Simulation summary

Within PBE, WB4 in P63/mmc, #194 is found to have a calculated density of 9.06 g/cm³, an energy relative to competing phases of 5 meV per atom, an E_coh of 6.92 eV atom⁻¹ and a density of states at the Fermi level of 0.10 per eV per atom.
ClF in P21/c, #14 was studied in r2SCAN+rVV10, where its calculated density equals 2.55 g/cm³, its energy relative to competing phases equals 65 meV per atom and its E_coh equals 1.59 eV atom⁻¹.
Tl2BiF5 in Cmcm, #63 was studied in r2SCAN, where its calculated density equals 7.87 g/cm³, its energy relative to competing phases equals 32 meV per atom and its E_coh equals 3.59 eV atom⁻¹.
Within r2SCAN, K4Tc2NCl9 in P4/mmm is found to have a calculated density of 2.63 g/cm³, an energy relative to competing phases of -6 meV per atom and an E_coh of 3.63 eV atom⁻¹.
Within r2SCAN, MnO in P42/mnm, #136 is found to have a calculated density of 4.36 g/cm³, an energy relative to competing phases of 42 meV per atom and an E_coh of 4.90 eV atom⁻¹. When MnO (Fm-3m) is measured, the density is 5.37 g/cm³ (296 K). When MnO (rock-salt, Fm-3m) is measured, the cohesive energy is 4.75 eV per atom.
HfVFe2 in Fm-3m, #225 was studied in PBEsol, where its calculated density equals 10.76 g/cm³ and its density of states at the Fermi level equals 0.97 per eV per atom.
Within r2SCAN, LuTi2Ga4 in I4/mmm, #139 is found to have a calculated density of 7.57 g/cm³, an energy relative to competing phases of -10 meV per atom, an E_coh of 4.16 eV atom⁻¹ and a density of states at the Fermi level of 0.49 per eV per atom.
NiCrF6 in R-3, #148 was studied in r2SCAN+U+rVV10, where its calculated density equals 4.15 g/cm³ and its energy relative to competing phases equals -34 meV per atom.
Within r2SCAN, PbTcO3 in R-3c, #167 is found to have a calculated density of 9.29 g/cm³ and an E_coh of 5.02 eV atom⁻¹.
As2SeS2 in P21/c, #14 was studied in r2SCAN+rVV10, where its calculated density equals 3.96 g/cm³, its energy relative to competing phases equals 13 meV per atom and its E_coh equals 3.15 eV atom⁻¹.
ordered Hf1.5Zr1.5N4 in R-3m, #166 was studied in r2SCAN+rVV10, where its calculated density equals 8.19 g/cm³, its energy relative to competing phases equals 57 meV per atom and its E_coh equals 7.31 eV atom⁻¹.
Ba2P2TeS5 in P-1 was studied in r2SCAN+rVV10, where its calculated density equals 3.80 g/cm³, its energy relative to competing phases equals 36 meV per atom and its E_coh equals 4.22 eV atom⁻¹.
Within PBE, zinc-blende ZnTe is found to have a calculated density of 5.43 g/cm³ and an E_coh of 2.23 eV atom⁻¹. Measurements on it find a density of 5.636 g/cm³ (zincblende) and a cohesive energy of 109 kcal/mol, or 2.36 eV per atom.
Within r2SCAN, NaNb4O10 in Cmmm is found to have a calculated density of 4.70 g/cm³, an E_coh of 6.46 eV atom⁻¹ and a density of states at the Fermi level of 0.17 per eV per atom.
Within r2SCAN, EuDy2S4 in Pnma, #62 is found to have a calculated density of 6.00 g/cm³ and an energy relative to competing phases of -23 meV per atom.
Within r2SCAN+U, CrSiO3(OH) in Pm, #6 is found to have a calculated density of 4.41 g/cm³ and an energy relative to competing phases of 130 meV per atom.
Within r2SCAN, NaCrH4 in Cm, #8 is found to have a calculated density of 2.16 g/cm³ and an E_coh of 2.42 eV atom⁻¹.
CsMnAs in P4/nmm, #129 was studied in r2SCAN, where its calculated density equals 4.94 g/cm³, its energy relative to competing phases equals -126 meV per atom and its E_coh equals 2.92 eV atom⁻¹.
Within r2SCAN+rVV10, KTiAs in P4/nmm, #129 is found to have a calculated density of 3.59 g/cm³, an energy relative to competing phases of 109 meV per atom, an E_coh of 3.67 eV atom⁻¹ and a density of states at the Fermi level of 0.29 per eV per atom.
Ni5Al3 in Cmmm, #65 was studied in PBE, where its calculated density equals 6.63 g/cm³, its energy relative to competing phases equals -15 meV per atom, its E_coh equals 4.82 eV atom⁻¹ and its density of states at the Fermi level equals 0.53 per eV per atom. Experiment gives it a density of 6.7 g/cm³.
Within r2SCAN, LaYO3 in P3m1, #156 is found to have a calculated density of 6.10 g/cm³, an energy relative to competing phases of 58 meV per atom and an E_coh of 7.03 eV atom⁻¹.
CsSnI3 in C2/m, #12 was studied in r2SCAN, where its calculated density equals 4.24 g/cm³, its energy relative to competing phases equals 44 meV per atom and its E_coh equals 2.57 eV atom⁻¹.
Within r2SCAN, B1 LiBr (no spin) is found to have a calculated density of 3.50 g/cm³ and an E_coh of 3.19 eV atom⁻¹. Experimentally, LiBr (Fm-3m) has a density of 3.5 g/cm³ (293 K). Experimentally, LiBr (NaCl type, Fm-3m) has a cohesive energy of 3.23 eV per atom.
LuAuSe2 in R-3m, #166 was studied in r2SCAN+rVV10, where its calculated density equals 7.85 g/cm³ and its E_coh equals 4.66 eV atom⁻¹.